| crystal | space group | functional | atomic volume [A^3/atom] |
|---|---|---|---|
| Y2Pt3CuAl2 | P3m1 | r2SCAN+rVV10 | 18 |